Calculated properties

We ran r²SCAN+rVV10 on the reaction Si-O + H2 → Si-H + H-O of one molecule with one Si-O bond in Si22C22O33H66 supercell representing low-k OSG (SiCOH) with one terminal methyl per Si (at one 1.63 Å bond picked for a low product, with the attacked Si bonded to 3 O and 1 C, and the leaving O to 2 Si at an angle of 135° to the bond, before the molecule comes) (remark: the glass is a bond-switching model) and found that its q_Bader(attacked Si) is 3.15 e and its net Bader charge on the departing O is -1.64 e. When the reaction Ti(N(CH3)2)2N* → Ti(N(CH3)2)N* + N(CH3)2* on N/Ti-terminated TiN(100) is calculated with harmonic transition-state theory on RPBE//rev-vdW-DF2, the log10 kf(200 °C) in s⁻¹ is -6.9, the log10 kf(300 °C) in s⁻¹ is -3.4, the log10 kf(400 °C) in s⁻¹ is -0.9 and the log₁₀(k_−1/s⁻¹), reverse step, per site with θ = 1 for each reacting adsorbate, T = 300 °C is 7.1. When bulk GaN (P63mc) in which cadmium occupies 2.78% of the gallium positions (impurity density 1.2×10²¹ cm⁻³) (periodic array of neutral dopants, at the undoped r2SCAN lattice, no spin-orbit coupling) is calculated with HSE06 on r²SCAN geometries (remark: not checked against measurements; its carriers are neither clearly free nor bound), the supercell magnetic moment per dopant atom is 1 Bohr magnetons, the local magnetic moment of Cd is 0.05 Bohr magnetons and the magnetic moment on the atoms neighboring Cd is 0.50 Bohr magnetons. When an O atom (neighbours Ga at 1.84 Å (which has 4 O), Ga at 1.93 Å (5 O), In at 2.11 Å (5 O); 2.54 Å from the defect) at an O vacancy holding one H (charge +1; as H on metal; the missing O was bonded to 1 In, 1 Ga and 1 Zn; nearest metals Zn at 1.9 Å, In at 2.2 Å, Zn at 2.7 Å, Ga at 2.9 Å and In at 3.2 Å) in a-InGaZnO4 at a low density of 5.24 g/cm³ is calculated with HSE06 on r²SCAN geometries (remark: such values missed their lab check; a learned potential made the glass), the oxygen-17 quadrupolar coupling C_Q is 3.76 MHz and the quadrupolar asymmetry is 0.26. When antipolar orthorhombic Hf0.5Zr0.5O2 (Pbca) with 6.25 cat.% Y, 3.12 cat.% Ge and charge-compensating oxygen vacancies (1.56% of O sites) (stress-free, one quasi-random Zr15Hf14Y2GeO63 cell) is calculated with HSE06 on r²SCAN+rVV10 geometries (remark: not checked against measurements), the energy difference from the polar Pca2_1 phase, E − E(Pca2_1) is -1.5 meV per formula unit. When the reaction MoOCl4 → MoOCl3* + Cl* (opening one of the surface's Si-Si bonds) on H/Si(100)-(2×1) at one H per dimer atom (1.18 nm² cell) is calculated with HSE06-D3(BJ)//r²SCAN+rVV10 (remark: r2SCAN+rVV10 missed its lab check on barriers; a higher saddle may lie on the way; a spin crossing wasn't calculated; from a constrained structure, not a true saddle; its electronic state is in doubt; the path was followed in a higher electronic state), the transition-state energy relative to the separated reactants is -2.31 eV. We ran rev-vdW-DF2 on Mo(PhEt)2 adsorbed on Mo(110) precovered with 9.1 NH per nm² (1.75 nm² cell, PhEt: ethylbenzene) (remark: the program warned about an electronic state) and found that its net charge of the adsorbed species by Bader analysis is 0.02 e, its adsorbate-induced work function change is -0.21 eV and its highest harmonic vibrational frequency of the adsorbate is 3078 1/cm. When interstitial H in a non-crystalline In-Ga-Zn mixed oxide (In:Ga:Zn = 4:1:1 by moles of metal) (174-atom sample no. 7, Fermi level at the conduction band minimum, against ½H2) is calculated with HSE06 (relaxed in HSE06) (remark: a learned potential made the glass; not checked against measurements), the most-stable-site formation energy (charge -1, only hydridic H counted at -1) is 0.55 eV. When O vacancy in amorphous In–Ga–Zn–O with a cation ratio In:Ga:Zn of 2:1:3 is calculated with r2SCAN meta-GGA (remark: a learned potential made the glass; not checked against measurements; the RPA puts such levels lower in energy; some of its traps are shallow in r2SCAN, and may ionise in a larger cell), the sample-to-sample standard deviation of the ε(+2/0) charge transition level, each charge state at its most stable site is 0.10 eV. We ran scalar-relativistic ωB97M-V on an isolated pair of neutral Na and Cd atoms (lowest electronic state found, classical scattering by the repulsive part of the potential, by centre-of-mass energy) (remark: not checked against measurements) and found that its diffusion cross section at 100 eV is 3.60 Å², its diffusion cross section at 300 eV is 2.12 Å², its diffusion cross section at 1000 eV is 1.03 Å² and its diffusion cross section at 3000 eV is 0.489 Å². When the aqueous oxidation of the Si-H bond of Si(OSiH3)(SiH3)(OH)-H (a cluster model of silicon with oxygen) by peracetic acid (3 further explicit waters, etchant at 1 mol/L, multistep oxidation) is calculated with ωB97M-V/SMD//B3LYP-D4 (remark: this method missed its lab check), the gas-phase electronic contribution to the activation free energy at 25 °C is 24.0 kJ mol⁻¹, the continuum solvation contribution to the Gibbs energy of activation at 25 °C is 9.7 kJ mol⁻¹, the zero-point correction to the Gibbs free energy barrier at 25 °C is 3.5 kJ mol⁻¹, the finite-temperature enthalpy correction to the Gibbs free energy barrier (without ZPVE) at 25 °C is -3.4 kJ mol⁻¹ and the contribution of the entropy of activation to ΔG‡ at 25 °C (−TΔS‡) is 62.6 kJ mol⁻¹. When the reaction O-H* + MoO2Br2 → O-MoO2Br* + HBr on native copper oxide modeled as Cu2O(100) with 5.6 bridging OH nm⁻² (1.43 nm² cell) is calculated with optB88-vdW//r²SCAN+rVV10 (remark: r2SCAN+rVV10 missed its lab check on barriers; an electron probably moves on adsorption; its electronic state is in doubt; the path was followed in a higher electronic state), the energy barrier with respect to the adsorbed state is 0.65 eV.